DFT results

PBEsol gives Cd8 Ge1 (space group I4/mmm) an E_form of 0.05 eV per atom. r2SCAN predicts that Ga4 S4 Se1 Te1 (space group C2/m) (remark: doubtful: it includes the strain energy of another functional's geometry) has an E_form of -0.10 eV per atom. PBEsol gives NiMo2Si2 (space group C2/m) an E_form of -0.42 eV per atom. LDA gives Cu1 Pt1 (space group Pmmn) (remark: doubtful: it includes the strain energy of another functional's geometry) an E_form of -0.06 eV per atom. PBEsol gives Al2 Au2 Sc3 Zn2 (space group Cm) an E_form of -0.62 eV per atom. RPA@r2SCAN gives AgGaSe2 (silver gallium selenide) (space group P3m1) an E_form of -0.39 eV per atom. Experimentally, AgGaSe2 (I-42d) has a formation enthalpy of -239.4 kJ/mol, or -0.6203 eV/atom (298 K, EMF). PET-OMAD-S (machine-learned potential) gives Cu3 Ga2 Sb1 (space group P4/mmm) (remark: doubtful: it relaxed to a cell whose proportions differ from the given one's by over 8%) an E_form of 0.09 eV per atom. PBEsol predicts that Mn4Co2PbSi (space group P-4m2) (remark: doubtful) has an E_form of -0.01 eV per atom. rev-vdW-DF2 gives As4 O7 Se1 (space group P-1) an E_form of -1.04 eV per atom. PBEsol gives Al3 La1 Pd4 (space group C2/m) (remark: doubtful: it relaxed to a cell whose proportions differ from the given one's by over 8%) an E_form of -0.87 eV per atom. r2SCAN+D3(BJ)-ATM predicts that ZrTi5Ga2O2 (space group Amm2) has an E_form of -1.48 eV per atom. PBEsol predicts that Al1 S4 W1 (space group Pmmm) has an E_form of -0.58 eV per atom. r2SCAN predicts that Cd1 Mn3 O4 (space group Pmmm) (remark: not the ground state) has an E_form of -1.71 eV per atom. PBEsol gives Cd4 S1 Se2 Sn1 Te2 (space group C2/m) an E_form of -0.38 eV per atom. OFR2 predicts that Co3 Si1 (space group P63/mmc) (remark: doubtful: it includes the strain energy of another functional's geometry) has an E_form of -0.23 eV per atom. SevenNet-l3i5 (machine-learned potential) gives C2 In2 Ta1 Zr3 (space group P3m1) an E_form of -0.65 eV per atom.